DFT results

crystal & space group & system & theory & remark & energy relative to the ordered I4mm structure [meV per atom] \\
\hline
GdCoPbSi2 & Ama2 & - & r²SCAN & doubtful: it includes the strain energy of another functional's geometry & -40.14 \\
SrCo2GeP & Fmm2 & ordered Fmm2 structure & LDA & doubtful: it includes the strain energy of another functional's geometry & 0.031 \\
ordered K0.25Rb0.75LiTe & P-1 & - & HSE06 & - & -0.261 \\
V-W-Mo-Pd compound VWMoPd & P4mm & P4mm configuration, 29% heteroatomic pairs & PET-OMat-S (machine-learned potential) & - & -20.07 \\